DFT results

| formula | symmetry | case | functional | calculated bandgap [eV] |
|---|---|---|---|---|
| ZrSiC₂ | #160 | - | vdW-DF-cx | 0.97 |
| Mg2CdHgTe4 | Cm | +1.5% biaxial strain in the (001) plane, other dimensions held | HSE06@PBE | 1.64 |
| Cd₂Zn₈S₈TeSe | #6 | [100] axis strained uniaxially by -0.75% | HSE06@PBE | 1.59 |
| LaPt₃Ga₂ | #191 | +3% equibiaxial strain in (0001) | WC | 0.00 |
| Cs₂CdPbBr₆ | #123 | +3% equibiaxial strain in (100) | PBEsol | 0.62 |
| CdBi₂O₆ | #136 | - | PW91 | 0.00 |
| WRuIrCo | #47 | - | r²SCAN | 0.00 |
| Ca2TiRuO6 | P4/mmm | - | HSE06 | 0.00 |